Within HSE, a (001) slab of Ge5Si [P21/m, #11] (film thickness: 9.7 Å, termination: H) is found to have an ionization potential of 4.8 eV.
The (100) surface of Na2MgSnSe4 [I-4] (6.9 Å film) was studied in HISS, where its ionization potential equals 6.7 eV.
An atomically thin sheet of In2SeS [Imm2, #44] (thickness 1 layer) was studied in r²SCAN+rVV10, where its ionization potential equals 6.4 eV.
An atomically thin sheet of HPbOI was studied in TASK, where its ionization potential equals 6.1 eV.
An atomically thin sheet of Sb4S2SeTe3 [Cm, #8] (thickness 1 layer) was studied in rVV10 (remark: doubtful), where its ionization potential equals 6.1 eV.
Within r²SCAN+rVV10, an atomically thin sheet of TlGeF2Br [P21/m, #11] (3 monolayers) is found to have an ionization potential of 6.1 eV.
Within HISS, a neutral missing rhodium atom (V_{Rh}) in a sheet of RhPoBr (simulation box of 36 atoms) is found to have an ionization potential of 5.9 eV.
An atomically thin sheet of CuC4N2H4Cl2 [C2/m, #12] (3 monolayers) was studied in HISS, where its ionization potential equals 7.5 eV.
Within HSE03+SOC, a (100) slab of BiInSe3 [Pnma, #62] (9.8 Å thin film) is found to have an ionization potential of 6.3 eV.
A (11-20) slab of Pb2CdSnSe4 [R3m, #160] (10.5 Å thin film) was studied in r²SCAN, where its ionization potential equals 4.8 eV.
A (100) slab of Cs2SnCl2I2 [I4/mmm, #139] (11.1 Å thin film) was studied in PBEsol+D3, where its ionization potential equals 5.0 eV.
Within r²SCAN, a (010) slab of CaV2O6 [C2/c, #15] (9.8 Å thin film) is found to have an ionization potential of 8.1 eV.
A (100) slab of InGa3Al2P6 [C2, #5] (5.9 Å thin film) was studied in HSE, where its ionization potential equals 6.0 eV.
Within GGA-PBEsol, a (100) slab of In3PAs2 [Imm2, #44] (4.3 Å thin film) is found to have an ionization potential of 5.2 eV.
Within GGA-PBEsol, a (100) slab of SrCuNiF6 [C2, #5] (10.8 Å thin film) is found to have an ionization potential of 6.1 eV.
Within HSE, a (010) slab of SrTlO2Br [P21/m, #11] (8.7 Å thin film) is found to have an ionization potential of 6.4 eV.
A (010) slab of MgBe2Se3 [Cc, #9] (17.3 Å thin film) was studied in HSEsol, where its ionization potential equals 6.4 eV.
Within HSE, a (010) slab of ScIn4N5 [Cm, #8] (7.0 Å thin film) is found to have an ionization potential of 5.3 eV.
Within BEEF-vdW, a (100) slab of In3Ga2AsSb4 [Imm2, #44] (6.7 Å thin film) is found to have an ionization potential of 4.8 eV.
Within HSE, a (010) slab of Ba2PdPH [P21/m, #11] (8.8 Å thin film) is found to have an ionization potential of 2.9 eV.
Within r²SCAN, a neutral missing oxygen atom (V_{O}) (site 1 of 3) in a sheet of As2O3 (simulation box of 20 atoms) is found to have an ionization potential of 5.5 eV.
A (11-20) slab of CsNaHgF6 [P312, #149] (11.8 Å thin film) was studied in r²SCAN, where its ionization potential equals 7.9 eV.
Within HSE03, a (100) slab of Sr2Sb [I4/mmm, #139] (4.9 Å thin film) is found to have an ionization potential of 2.4 eV.
Within HSE, a (001) slab of Pb4Se3Te [P21/m, #11] (10.1 Å thin film) is found to have an ionization potential of 5.1 eV.